DFT results

Q: What does r2SCAN+rVV10+SOC give for Ni₃Ga (I4/mmm) (-1.5% [110] uniaxial strain)?
A: The average electron speed at the Fermi level is 1.841 10⁵ m/s.

Q: What does LDA give for COSe (R3m) (on the lattice of COS)?
A: The K0 is 23 GPa.

Task: estimate the HSE06+D3 result for C₅H₄N₂O₃Se₂ (P-1) (pressurized to 1.5 GPa).
Answer: maximum distance from C to its first-shell neighbors 1.497 Å and ΔV/V0 -8.732 %

Task: estimate the PBEsol+DMFT result for AgFe₂SbTe₄ (Aem2) ((001) biaxial strain, ε = +2.4%).
Answer: maximum dynamically screened moment of a d shell in the paramagnetic state 2.594 μ_B and maximum short-time (τ = 0) d-shell moment 2.759 μ_B